According to HISS, the (001) surface of KInGe2O6 (C2/c) (5.4 Å film) has a calculated electronic band gap of 3.41 eV.

At the TM level, a (001)-oriented film of intermetallic TaSn (~11 Å thick, outermost Sn replaced by Ga) shows a calculated electronic band gap of 0.00 eV.

At the SCAN+rVV10 level, the (010) surface of lead tin telluride (PbSn2Te3) (Immm, #71) (12.7 Å thick film) shows a calculated electronic band gap of 0.64 eV.

At the HISS level, Z-phase NbCrN(101) (11.1 Å thick film) shows a calculated electronic band gap of 0.00 eV.

According to PBEsol, copper arsenide (Cu4As) (I4/m, #87) has a calculated electronic band gap of 0.00 eV.

According to HSE06, sodium ruthenium oxide (NaRuO3) (C2/m, #12) has a calculated electronic band gap of 0.00 eV.

At the HSE06 level, Zr3Pd4As4 (I-42m) shows a calculated electronic band gap of 0.77 eV.

At the HSE06 level, Pb2HgO2Cl2(010) (C2/m, #12) (9.7 Å thick film) shows a calculated electronic band gap of 3.67 eV.

According to revTPSS, GeSiO4(001) (P-421m, #113) (11.2 Å thick film) has a calculated electronic band gap of 1.27 eV.

At the HISS level, the (010) surface of titanium tantalum selenide (TiTa2Se4) (C2/m, #12) (8.5 Å thick film) (remark: doubtful) shows a calculated electronic band gap of 0.55 eV.

At the HSE06 level, cadmium metagermanate ilmenite (R-3, #148) shows a calculated electronic band gap of 3.35 eV.

According to HSE06, Au6GeBi2(0001) (P-3m1, #164) (17.4 Å thick film) has a calculated electronic band gap of 0.00 eV.